With DFT-PBE, we obtain for ordered Ga0.75Al0.25N [Pm] a Debye characteristic temperature from elastic data of 661.3 K. Calculations on a sheet of SnGeS3 [P21/c] (2 layers) with DFT-PBEsol yield a CBM depth below vacuum of 4.0 eV. With DFT-PBE, we obtain for Ta_W in double perovskite Ba2MgWO6 [Fm-3m] (1 in 4) a lattice parameter along the a axis of 8.198 Å, an average distance from the dopant site to its 6 nearest neighbors of 2.011 Å and a ΔV_atom/V_atom of 0.842 %. Calculations on ordered In0.2Ga0.8As0.4P0.6 [P1] with DFT-PBE (remark: doubtful: it includes the strain energy of another functional's geometry) yield a formation enthalpy of -0.3 eV/atom. With r²SCAN+rVV10, we obtain for H_i^× in ordered Ga0.25Al0.75N [Pmc21] (32-atom cell, from the pure elements) (remark: doubtful: it includes the strain energy of another functional's geometry) an E_form of 3.3 eV. Calculations on Ge_N (site 2 of 4) in YScAl4N6 [Cm] (1 in 18) with DFT-PBEsol yield a lattice parameter along the a axis of 5.742 Å, a b-axis lattice constant of 9.979 Å, a unit cell dimension c of 5.207 Å, an average distance from the dopant site to its 4 nearest neighbors of 2.390 Å and a ΔV_atom/V_atom of 3.996 %. With EAM (force field), we obtain for a (110)-oriented B2 AlPt surface (10.8 Å film) a surface energy of 1.4 J/m^2. With DFT-PBEsol, we obtain for ScAgP2S6 [P-31c] a theoretical widest band gap in the vicinity of the Fermi level of 1.822 eV and a theoretical HOMO-LUMO gap of 1.822 eV. Calculations on Sn_W in WSeTe [P63mc] (under -1.5% of biaxial strain in the (0001) plane, 1 in 8) with PBE+D3(BJ) yield a theoretical HOMO-LUMO gap of 0.142 eV. With DFT-PBE, we obtain for a (110)-oriented ordered Sc0.5Al0.5N surface [P4/mmm] (8.7 Å film) a theoretical minimum direct band gap of 1.426 eV. Calculations on a (100)-oriented FeCoB2 surface [I-4m2] (4.4 Å film) with DFT-r2SCAN yield a DOS within ~0.2 eV of EF of 0.590 states/eV per atom, a spin polarization ratio near the Fermi energy of -28.05 % and a largest local magnetic moment (spin contribution) of 2.355 Bohr magnetons. With DFT-PBEsol, we obtain for a (010)-oriented ordered Mg0.25Zn0.75O surface [Amm2] (11.7 Å film) (remark: doubtful: the cell's symmetry or starting geometry may have kept it from a lower structure) a CBM depth below vacuum of 5.9 eV. Calculations on the (100) surface of In2AlNAs2 [Imm2] (3.8 Å film) with DFT-r2SCAN yield an E_vac − E_VBM of 5.1 eV. Calculations on a (111)-oriented SrH2 surface [Fm-3m] (10.2 Å film) with DFT-PBE yield a CBM depth below vacuum of 2.5 eV. Calculations on a (11-20)-oriented Nb2C surface [P-3m1] (7.8 Å film) with PET-OMAD-S (machine-learned potential) yield a surface energy of 3.1 J/m^2. Calculations on a (11-20)-oriented ordered In0.5Ga0.5P0.5Sb0.5 surface [P3m1] (4.2 Å film) with DFT-PBEsol yield a CBM depth below vacuum of 3.9 eV. Calculations on the (10-10) surface of AuCuSn2 [P-3m1] (3.7 Å film) with DFT-PBEsol yield an electron work function of 4.4 eV. Calculations on the (111) surface of vacancy-ordered double perovskite Rb2TiCl6 [Fm-3m] (17.1 Å film) with DFT (LDA) yield an E_vac − E_VBM of 6.8 eV. With DFT-PBE, we obtain for Mo_Nb in HfNbCN [R3m] (1 in 7) a substitutional energy of 1.4 eV. With DFT-PBE, we obtain for a (11-20)-oriented CuGa2SiN4 surface [P-6m2] (4.8 Å film) an electron work function of 5.3 eV. Calculations on the (001) surface of LiNbO3 [C2/c] (19.6 Å film) with HSEsol yield a CBM depth below vacuum of 3.1 eV. Experimentally, LiNbO3 (R3c) has an electron affinity of 1.5 eV. With DFT-PBE, we obtain for a (010)-oriented ordered Cd0.5Zn0.5Se surface [Cm] (10.3 Å film) an E_vac − E_VBM of 5.7 eV. Calculations on a (100)-oriented Sc5InN6 surface [C2/m] (6.8 Å film) with BLYP yield a theoretical minimum direct band gap of 0.920 eV. With DFT-PBE, we obtain for Sb2STe2 [C2/m] a minimum interatomic distance of 2.650 Å.